First-principles data

## Mg6MnO8 (Fm-3m)
DFT (PBEsol) results
lowest optical phonon frequency at Γ (imaginary shown as negative): 213.9 cm^-1

## MnRh₂In (#123), +1% biaxial strain in the (001) plane
DFT (r2SCAN) results
lowest optical phonon frequency at Γ (imaginary shown as negative): 136.4 cm^-1

## V₆WCr (#123)
SevenNet-l3i5 (machine-learned potential) results
lowest optical phonon frequency at Γ (imaginary shown as negative): 70.94 cm^-1

## HfZrSiP (#187)
DFT (PBEsol) results
lowest optical phonon frequency at Γ (imaginary shown as negative): 84.23 cm^-1

## Hf₃ZnO (#63)
DFT (PBEsol) results
lowest optical phonon frequency at Γ (imaginary shown as negative): 78.01 cm^-1

## Fe₅PtPdNi (#38)
MACE-MPA-0 (machine-learned potential) results
lowest optical phonon frequency at Γ (imaginary shown as negative): 82.00 cm^-1

## MgTiCdGa (#47)
PET-OMat-S (machine-learned potential) results
lowest optical phonon frequency at Γ (imaginary shown as negative): 109.9 cm^-1

## PbFe2Cl6 (P-31m)
DFT (PBEsol) results
lowest optical phonon frequency at Γ (imaginary shown as negative): 37.03 cm^-1

## Pd₂AuCuSn₄ (#164)
DFT (PBEsol) results
lowest optical phonon frequency at Γ (imaginary shown as negative): 59.98 cm^-1

## HgZnSSe (#186)
BEEF-vdW results
lowest optical phonon frequency at Γ (imaginary shown as negative): 22.93 cm^-1

## Ga₄AlAs₅ (#82), +1.5% biaxial strain in the (001) plane
MACE-MPA-0 (machine-learned potential) results
lowest optical phonon frequency at Γ (imaginary shown as negative): 83.77 cm^-1

## Ti₄AlGeC₂ (#187)
hybrid DFT (HSE06) results
lowest optical phonon frequency at Γ (imaginary shown as negative): 106.4 cm^-1

## CsTlNaYCl₆ (#216)
DFT (PBEsol) results
remark: doubtful
lowest optical phonon frequency at Γ (imaginary shown as negative): -57.20 cm^-1

## CdGeTeO₆ (#149)
SevenNet-l3i5 (machine-learned potential) results
lowest optical phonon frequency at Γ (imaginary shown as negative): 111.3 cm^-1

## Mn₂B₃ (#194)
hybrid DFT (HSE06) results
lowest optical phonon frequency at Γ (imaginary shown as negative): 166.5 cm^-1

## Li₅HF₄ (#166)
SG4 results
lowest optical phonon frequency at Γ (imaginary shown as negative): 110.1 cm^-1
average ε_∞: 2.377
zero-frequency electronic refractive index (directional average): 1.542
Δn (n_e − n_o): -0.052

## CsKHgPb (#40)
PET-OMat-S (machine-learned potential) results
lowest optical phonon frequency at Γ (imaginary shown as negative): 25.23 cm^-1

## Mg₄CdSe₂Te₃ (#160)
PET-OMat-S (machine-learned potential) results
lowest optical phonon frequency at Γ (imaginary shown as negative): 24.25 cm^-1

## Hf₂VW₃ (#123)
DFT (PBEsol) results
lowest optical phonon frequency at Γ (imaginary shown as negative): 49.58 cm^-1

## SnSi6C3Ge4 (R3m)
PET-MAD-S 1.6 (machine-learned potential) results
lowest optical phonon frequency at Γ (imaginary shown as negative): 44.23 cm^-1

## SrGeF (#166)
DFT (LDA) results
lowest optical phonon frequency at Γ (imaginary shown as negative): 93.84 cm^-1

## Ni₃AgCu₄ (#10)
PET-OMat-S (machine-learned potential) results
lowest optical phonon frequency at Γ (imaginary shown as negative): 97.88 cm^-1

## Mn₈Ge (#139)
DFT (PBEsol) results
lowest optical phonon frequency at Γ (imaginary shown as negative): 97.29 cm^-1

## SrLi₂SiTe₄ (#23)
SOGGA results
lowest optical phonon frequency at Γ (imaginary shown as negative): 45.67 cm^-1